{"compound": "Ga4GeS7", "space_group": "Pc", "method": "r2SCAN", "powder d_eff [pm/V]": 4.89, "largest second-harmonic generation d coefficient for all-parallel polarisations [pm/V]": 7.21, "Miller δ [pm/V]": 0.055}